Computed values

According to HSE, Si-on-Al substitutional defect near the amorphous Al2O3/amorphous InGaZn4O7 heterointerface (2.0 Å into the amorphous Al2O3 from interface 1, at a site bonded to 4 O, Fermi level at the VBM of amorphous InGaZn4O7, against Si and fcc Al) (remark: one site in one model; not converged with the cell's size; a hybrid's energy for a metal is a doubtful reference; not checked against measurements) has a formation energy of the defect with charge q = +1 of -1.73 eV.

At the r²SCAN level, dissolved Cd in MoP (P-6m2) (rich limits set by the pure elements or spontaneous vacancies, ignoring other compounds) (remark: not checked against measurements) shows an equilibrium E_a for interstitial diffusion from the ground-state site, Mo-rich of 6.60 eV and an equilibrium E_a for interstitial diffusion from the ground-state site, P-rich of 6.94 eV.

According to r²SCAN, P on Al's site in InAl7N8 (Cm) (an ordered alloy, on the 2a site with 4 N neighbours at a mean 1.91 Å) has a d_min(P–N), q = -2 of 1.86 Å and a P dopant offset from the lattice site at q = -2 of 0.69 Å.

According to LAK on r2SCAN geometries, an O atom (bonded to 1 In and 2 Ga; 3.29 Å from the defect) at interstitial H (charge -1; as a hydroxyl; nearest metals Ga at 2.4 Å, Ga at 2.4 Å, Ga at 2.5 Å, Ga at 2.7 Å and In at 2.9 Å) in amorphous In-Ga mixed oxide with a molar In-to-Ga ratio of 1:2 (remark: such values missed their lab check; a learned potential made the glass; metals trap two of the electrons, and in HSE06 such forms are almost never as stable as charge +1; includes a lasting rearrangement of the glass) has a ¹⁷O quadrupole coupling constant (C_Q) of 4.23 MHz.

At the r²SCAN level, vacancy-assisted magnesium migration in cubic HfC (Fm-3m) (on Hf's site, paired with a vacancy of Hf) (remark: not checked against measurements; a lower path may be missing; activation energies built on it missed their lab check) shows a 3D migration barrier of 5.04 eV and a peak energy of the highest impurity–vacancy exchange step, measured from the most strongly bound impurity–vacancy pair of 2.55 eV.

At the ωB97M-V/C-PCM//B3LYP-D4 with no outer waters level, the formation of [Mn(H3SiO4)2(H2O)4] from [Mn(H3SiO4)(H2O)5]⁺ and H3SiO4⁻ in aqueous solution with loss of H2O (ligand, in any protonation state: silicate) (remark: the same calculation in ωB97M-V/SMD missed its lab check) shows a log10 K_assoc at T = 25 °C of 12.4.

At the r²SCAN level, an O atom (bonded to 4 Zn; 3.64 Å from the defect) at an O vacancy holding one H (charge +1; as H on metal; the missing O was bonded to 1 Ga and 3 Zn; nearest metals Zn at 1.6 Å, Ga at 2.3 Å, Zn at 2.5 Å, Ga at 3.0 Å and Zn at 3.2 Å) in a-InGaZnO (In:Ga:Zn = 1:3:6) (remark: such values missed their lab check; a learned potential made the glass) shows a ¹⁷O quadrupole coupling constant (C_Q) of 2.02 MHz and a quadrupole asymmetry parameter η of 0.47.

According to r2SCAN+rVV10//rev-vdW-DF2, HCOOH(ads) on Ir(211) (1.6 CH3C5H4/nm² preadsorbed) (1.82 nm² cell) (remark: the same calculation in rev-vdW-DF2 missed its lab check on clean surfaces; the clean surface's cell may differ in width) has a change in adsorption energy relative to the clean surface (positive = weaker binding) of 0.03 eV.

According to RPBE//rev-vdW-DF2, the reaction NiCp(NO)(g) + 5 H2O(g) → Ni(s) + 5 CO(g) + 15/2 H2(g) + NO(g) (remark: this method missed its lab check, putting depositions too far uphill) has a reaction energy (electronic) of 8.09 eV, a reaction free energy ΔG(T = 200 °C, p_i = 1 bar for each gas) of 1.67 eV, a reaction free energy ΔG(T = 300 °C, p_i = 1 bar for each gas) of 0.68 eV and a reaction free energy ΔG(T = 400 °C, p_i = 1 bar for each gas) of -0.33 eV.

At the LDA on r2SCAN+rVV10 geometries level, an isolated GaN(0001) slab of 6 cation planes built from the P6_3mc wurtzite phase (2×2 cell, with 2 × (OH⁻ added on the positive face and H⁺ added on the negative face) per 35 Å² cell) (remark: not checked against measurements; unsure, as the film's gap is nearly or fully closed in r2SCAN+rVV10; includes the effect of the field from its faces' net charge) shows a slab energy in excess of the bulk crystal and free H2O at 0 K, divided by the total area of both surfaces of 0.994 J m-2, a ΔE vs. bulk WZ (P63mc) + free H2O at 0 K of 181.7 meV per cation and a formation energy per pair of surface charges from the clean film and H2O (negative when energetically favoured) of -4.886 eV.

According to RPBE//rev-vdW-DF2, the reaction MoH2Cp2* → MoH2(Cp)* + (Cp)* on Mo/Si-terminated tetragonal MoSi2(110) (remark: this method puts whole depositions too far uphill) has a ΔE_rxn (species adsorbed separately) of -0.17 eV.

At the r2SCAN+rVV10 level, a substrate-free Hf0.5Zr0.5O2 film 6 cation layers thick, cut parallel to the (001) plane of the monoclinic P21/c crystal (Hf and Zr in alternate planes, 2×1 cell, bare, doped with 1 Be for Hf and 1 O vacancy per 53 Å² cell, dopants in the middle layers) (remark: not checked against measurements) shows a mean effective co-ordination number of beryllium of 3.0, an average nearest-neighbor bond length of Be of 1.571 Å, a ⟨q_Bader⟩ of Be of 1.73 e, a separation of the closest Be–V_O pair of 2.80 Å and an average change in host bond vectors far from the dopant sites of 0.14 Å.

According to PBEsol on HSE06 geometries, the iron–gold complex (Fe(i)–Au(Si)) in Si (charge 0, spin 3/2, about Cs symmetry, nucleus: Fe with 9 Si at 2.40 to 2.91 Å and 1 Au at 2.56 Å, part of the defect and with the most spin) (remark: another electronic state than HSE06's; not a gapped ground state in this method) has a site spin magnetisation (Voronoi-cell integration) of 2.052 electrons.

According to r²SCAN, a Zn atom (bonded to 4 O; 2.72 Å from the defect) at interstitial H (charge -1; as a hydroxyl; nearest metals In at 2.5 Å, Zn at 2.5 Å, Zn at 2.6 Å, Zn at 2.6 Å and Zn at 2.7 Å) in amorphous In-Zn oxide (In:Zn = 1:3) (remark: not checked against measurements; a learned potential made the glass; it may ionize in a larger cell; metals trap two of the electrons, and in HSE06 such forms are almost never as stable as charge +1; includes a lasting rearrangement of the glass; without the cell's charged background, about 0.2 eV higher per unit of positive charge; with the core hole its sign may differ) has a Zn 1s XPS binding energy shift (initial-state approximation) referenced to the mean of all Zn sites in the defect-free film of -0.04 eV and a ΔE_B(Zn 1s, initial state) with respect to the same site in the defect-free cell of 0.09 eV.

According to HSE, O vacancy with added H near the amorphous HfO2/amorphous Al2O3 interface (5.0 Å into the amorphous Al2O3 from interface 1) (remark: one site in one model; the defect moves or rebonds away from this site; an unsure charge correction; a lower structure may be missing; the passivant doesn't stay bonded at the defect; includes a wider rearrangement of the stack; its depth differs with its charge; not checked against measurements) has an energy change on passivation, atoms exchanged with H2 molecules, Fermi level at midgap of amorphous HfO2 (negative if exothermic) of -0.24 eV.

At the r²SCAN level, decohesion at a (111) layer of tellurium atoms substituting for rhodium in cubic Rh (Fm-3m) (4.0 Te per nm² or 1 per 4 primitive cells of the plane, neutral cell, cut between atomic planes 2.19 Å apart) shows an unrelaxed separation energy at an opening displacement of 0.25 Å of 0.331 J m-2, an unrelaxed separation energy at an opening displacement of 0.45 Å of 0.820 J m-2, an unrelaxed separation energy at an opening displacement of 0.65 Å of 1.322 J m-2, an unrelaxed separation energy at an opening displacement of 0.9 Å of 1.871 J m-2, an unrelaxed separation energy at an opening displacement of 1.4 Å of 2.629 J m-2 and an unrelaxed separation energy at an opening displacement of 2.2 Å of 3.164 J m-2.

According to HSE06 on r2SCAN geometries, an H atom (of a hydroxyl; nearest O at 1.002 and 1.71 Å; its O has In at 2.20 Å (which has 6 O), In at 2.21 Å (5 O)) at interstitial H (charge +1; as a hydroxyl; nearest metals In at 2.4 Å, In at 2.6 Å, Ga at 3.0 Å, In at 3.1 Å and In at 3.3 Å) in a-InGaZnO (In:Ga:Zn = 3:2:1) (remark: such values missed their lab check, which had only other elements; a learned potential made the glass) has a NQCC C_Q for ²H of 0.192 MHz and a quadrupole asymmetry parameter η of 0.12.

According to optB88-vdW//rev-vdW-DF2, the elementary step Me-amd_ads + NH3_ads → HMe-amd_ads + NH2_ads on the (0001) facet of Co (HMe-amd: N,N'-dimethylacetamidine, Me-amd: N,N'-dimethylacetamidinate) (remark: the same calculation in rev-vdW-DF2 missed its lab check) has a ΔE‡ from the separately adsorbed reactants of 0.91 eV.

At the PBEsol on HSE06 geometries level, the oxygen–silicon complex (O(i)–Si(La)) in hexagonal La2O3 (charge 0, spin 1/2, about C1 symmetry, nucleus: La with 7 O at 2.35 to 2.74 Å, 2.64 Å from the atom with the most spin, mean of 2 alike) (remark: this charge is never the stable one) shows a site spin magnetisation (Voronoi-cell integration) of -0.001 electrons.

According to PBEsol ΔSCF on HSE06 geometries, a Ga atom (bonded to 1 O at 1.79 Å and 2 N at 1.84 to 1.85 Å; bonded to the added O; 0.9 Å into the GaN from the interface at the Ga face (0001) of GaN) at a Ga dangling bond (backed by three N) with added O (charge +1; 0.3 Å into the GaN from the interface at the Ga face (0001) of GaN) in a stack of GaN/SiO2 heterostructure formed on the polar surfaces of GaN (remark: atoms' shifts narrowly missed their lab check; one small model of the interface) has a Ga 2p XPS chemical shift relative to the average binding energy inside defect-free GaN of 1.15 eV, an initial-state contribution to the Ga 2p core-level shift relative to the mean line position inside defect-free GaN of 1.00 eV and a screening part of ΔBE(Ga 2p) vs. avg. BE inside defect-free GaN of 0.15 eV.

According to RPBE//rev-vdW-DF2, the reaction Ru(CH2CHCHCH2)(CO)3* → Ru(CO)3* + CH2CHCHCH2* on Ru(0001) precovered with 7.5 CO per nm² (1.59 nm² cell) (remark: the saddle has no imaginary mode on a rigid slab) has a transition-state level on the energy profile, with the gas-phase reactant as zero of 2.63 eV.

At the r2SCAN+rVV10 level, a silicon dangling bond back-bonded to three silicon atoms near the interface of HfO2 with Si(001) (0.6 Å into the Si from interface 1, the upper (001) face of Si against HfO2, total charge 0, reaction: Si-H + HF → Si-F + H2) (remark: one path at one site in one model; not checked against measurements) shows a ΔE‡ (forward) of 1.18 eV, a reverse energy barrier of 1.58 eV and a total-energy change from initial to final state of -0.40 eV.

According to r²SCAN, an O atom (bonded to 1 In and 3 Ga; 3.38 Å from the defect) at an O vacancy (charge 0; the missing O was bonded to 3 In and 1 Ga; nearest metals In at 1.8 Å, In at 2.0 Å, Ga at 2.1 Å, In at 2.7 Å and Ga at 3.7 Å) in amorphous In-Ga oxide (In:Ga = 3:1) (remark: such values missed their lab check; a learned potential made the glass; it may ionize in a larger cell) has a ¹⁷O quadrupole coupling constant (C_Q) of 3.04 MHz and a quadrupole asymmetry parameter η of 0.28.

According to r2SCAN with semicore states, a Zn atom (bonded to 4 O at 1.91 to 2.09 Å) in amorphous Ga-Zn mixed oxide with a molar Ga-to-Zn ratio of 2:1 (defect-free, quenched sample 8) (remark: such values missed their lab check; a learned potential made the glass) has a nuclear quadrupole coupling constant C_Q of ⁶⁷Zn of 32.7 MHz.